DFT results

Task: estimate the MACE-MPA-0 (machine-learned potential) result for B1 YN (+1.2% shear deformation between [001] and [110]).
Answer: energy relative to the unstrained structure 0.850 meV atom⁻¹ and shearing stress (τ) 1.528 GPa

Q: What does N12 give for KNa4CuO2Se (P4/mmm) (-1.5% uniaxial strain along [001])?
A: The energy relative to the unstrained structure is 0.911 meV atom⁻¹ and the uniaxial stress (+ tensile, − compressive) is -1.564 GPa.

Task: estimate the r2SCAN+D4 result for Li2MgZnN2 (No. 160) (+1.5% shear deformation between [11-20] and [1-100]).
Answer: energy relative to the unstrained structure 0.643 meV atom⁻¹ and shearing stress (τ) 1.405 GPa

Task: estimate the r2SCAN meta-GGA result for ordered Ge0.75Si0.25 (No. 115) (+1.5% axial strain in the [001] direction).
Answer: energy relative to the unstrained structure 1.689 meV atom⁻¹ and uniaxial stress (+ tensile, − compressive) 1.783 GPa

Q: What does PET-MAD-S 1.6 (machine-learned potential) give for Li2Hg2PSb (No. 160) (-1.5% strain along [1-100], no Poisson relaxation)?
A: The energy relative to the unstrained structure is 1.112 meV atom⁻¹ and the uniaxial stress (+ tensile, − compressive) is -1.123 GPa.

Task: estimate the PBEsol+D4 result for BaLaNO (No. 160) (under biaxial strain of +0.5% in the (10-10) plane).
Answer: energy relative to the unstrained structure -0.239 meV atom⁻¹ and direction-averaged in-plane stress σ_ip (positive for tension) 0.257 GPa

Q: What does r2SCAN meta-GGA give for Mg2CdZnTe4 (No. 8) (-0.75% axial strain in the [010] direction)?
A: The energy relative to the unstrained structure is 0.249 meV atom⁻¹ and the uniaxial stress (+ tensile, − compressive) is -0.328 GPa.

Q: What does GGA-PBEsol give for Rb2CdF2I2 (I4/mmm) (-1% biaxial strain in the (001) plane)?
A: The energy relative to the unstrained structure is 1.162 meV atom⁻¹ and the direction-averaged in-plane stress σ_ip (positive for tension) is -0.679 GPa.

Task: estimate the r2SCAN meta-GGA result for MgSn5 (No. 189) (+2.25% strain along [0001], no Poisson relaxation) (remark: doubtful).
Answer: energy relative to the unstrained structure 3.285 meV atom⁻¹

Task: estimate the rev-vdW-DF2 result for SiP (No. 166) (under biaxial strain of -1% in the (0001) plane).
Answer: energy relative to the unstrained structure 2.543 meV atom⁻¹ and direction-averaged in-plane stress σ_ip (positive for tension) -2.011 GPa

Q: What does PBEsol+D3 give for SrSnO3 (No. 63) (+1.6% strain along [100], no Poisson relaxation)?
A: The energy relative to the unstrained structure is 3.184 meV atom⁻¹ and the uniaxial stress (+ tensile, − compressive) is 4.772 GPa.

Task: estimate the GGA-PBEsol result for ordered Mg0.4Cd0.6S (No. 160) (under biaxial strain of +0.75% in the (0001) plane).
Answer: energy relative to the unstrained structure 0.838 meV atom⁻¹ and direction-averaged in-plane stress σ_ip (positive for tension) 0.749 GPa

Task: estimate the rev-vdW-DF2 result for orthorhombic SiS2 (No. 72) (+5.4% shear deformation between [100] and [010]).
Answer: energy relative to the unstrained structure 2.684 meV atom⁻¹ and shearing stress (τ) 0.659 GPa

Task: estimate the PET-OMAD-S (machine-learned potential) result for CdGaSbSe (R3m) (-1% biaxial strain in the (0001) plane).
Answer: energy relative to the unstrained structure 1.625 meV atom⁻¹ and direction-averaged in-plane stress σ_ip (positive for tension) -0.967 GPa

Q: What does MACE-MPA-0 (machine-learned potential) give for La2CoRh2Ni (No. 12) (+1.6% axial strain in the [010] direction)?
A: The energy relative to the unstrained structure is 1.515 meV atom⁻¹ and the uniaxial stress (+ tensile, − compressive) is 1.694 GPa.

Task: estimate the PET-OMat-S (machine-learned potential) result for C15 NbCr2 (Fd-3m) (-0.8% uniaxial strain along [001]).
Answer: energy relative to the unstrained structure 0.491 meV atom⁻¹ and uniaxial stress (+ tensile, − compressive) -1.346 GPa

Q: What does BEEF-vdW give for MgGa2Se2Te2 (No. 5) (under biaxial strain of +2% in the (100) plane, other dimensions fixed)?
A: The energy relative to the unstrained structure is 4.376 meV atom⁻¹ and the direction-averaged in-plane stress σ_ip (positive for tension) is 1.189 GPa.

Q: What does PET-MAD-S 1.6 (machine-learned potential) give for In2AlN3 (No. 164) (under biaxial strain of +2.4% in the (0001) plane, other dimensions fixed)?
A: The energy relative to the unstrained structure is 19.89 meV atom⁻¹ and the direction-averaged in-plane stress σ_ip (positive for tension) is 11.27 GPa.

Task: estimate the PET-MAD-S 1.6 (machine-learned potential) result for CuPt-type GaAs0.5Sb0.5 (under biaxial strain of +3% in the (0001) plane).
Answer: energy relative to the unstrained structure 17.11 meV atom⁻¹ and direction-averaged in-plane stress σ_ip (positive for tension) 3.385 GPa

Task: estimate the r2SCAN+rVV10 result for Cu2CdSnS2Se2 (No. 5) (under biaxial strain of +0.75% in the (001) plane).
Answer: energy relative to the unstrained structure 0.658 meV atom⁻¹ and direction-averaged in-plane stress σ_ip (positive for tension) 0.627 GPa

Q: What does PET-MAD-S 1.6 (machine-learned potential) give for KLi2F3 (Immm) (-1.6% biaxial strain in the (010) plane)?
A: The energy relative to the unstrained structure is 1.736 meV atom⁻¹ and the direction-averaged in-plane stress σ_ip (positive for tension) is -1.575 GPa.

Task: estimate the r2SCAN meta-GGA result for KCuO (No. 139) (under biaxial strain of +3% in the (001) plane, other dimensions fixed).
Answer: energy relative to the unstrained structure 9.226 meV atom⁻¹ and direction-averaged in-plane stress σ_ip (positive for tension) 2.323 GPa

Q: What does PET-MAD-S 1.6 (machine-learned potential) give for scheelite-type LuVO4 (I41/a) (+1% biaxial strain in the (110) plane)?
A: The energy relative to the unstrained structure is 1.660 meV atom⁻¹ and the direction-averaged in-plane stress σ_ip (positive for tension) is 2.329 GPa.

Q: What does GAM give for In3GaN2As2 (Cm) (-0.5% biaxial strain in the (010) plane)?
A: The energy relative to the unstrained structure is 0.541 meV atom⁻¹ and the direction-averaged in-plane stress σ_ip (positive for tension) is -0.701 GPa.